Simulation summary

Q: What does DFT (PBEsol) give for Bi2SiTh3 in P-3m1?
A: The D_calc is 10.27 g/cm³, the energy relative to competing phases is 51 meV/atom and the total density of states (TDOS) at E_F is 0.57 per eV per atom.

Task: estimate the r2SCAN+rVV10 result for a CaPtSb(100) slab in Pnma.
Answer: surface energy γ 1.06 J/m^2

Q: What does r2SCAN+rVV10 give for F2Hg3S2 in I2_13?
A: The D_calc is 8.83 g/cm³, the energy relative to competing phases is -61 meV/atom and the cohesive energy (E_coh) is 2.37 eV per atom.
When it is measured, the density is 8.68 g/cm³ (powder, X-ray density).

Task: estimate the r2SCAN+rVV10 result for As4GaIn3 in P-43m.
Answer: D_calc 5.16 g/cm³, energy relative to competing phases 287 meV/atom, cohesive energy (E_coh) 3.00 eV per atom and total density of states (TDOS) at E_F 0.04 per eV per atom

Q: What does DFT (r2SCAN) give for Co10RuB3 in Fm-3m?
A: The heat of formation is -0.05 eV per atom.

Q: What does DFT (r2SCAN) give for the (101) surface of Ag2B2TeSe3 in C2?
A: The surface energy γ is 0.27 J/m^2.

Q: What does PBEsol+DMFT at 600 K give for Al2O5V in Pnnm (double counting: following, bands: pbesol, kelvin: 600)?
A: The smaller of the magnetic-ion shares of the valence and conduction band edge states in DMFT, taken as 0 when no gap exists or a wide band sets it is 82 %.

Task: estimate the diffusion Monte Carlo on cohesion (with LDA's fixed nodes) result for H11N2O8PS in P2_1.
Answer: DMC cohesive energy 3.94 eV per atom

Q: What does r2SCAN+rVV10 give for CdO3Zn2 in Imm2?
A: The D_calc is 6.21 g/cm³, the energy relative to competing phases is 57 meV/atom and the cohesive energy (E_coh) is 3.70 eV per atom.

Task: estimate the DFT (r2SCAN) result for Cu3GaS4 in I-42m.
Answer: total magnetic moment per atom 0.00 μB/atom

Q: What does hybrid DFT (HSE06) give for CsO8P2Ta in C2/m?
A: The calculated direct gap E_g^dir is 5.21 eV.

Task: estimate the DFT (r2SCAN) result for the (10-12) surface of ScMoSi in P-62m.
Answer: surface energy γ 2.05 J/m^2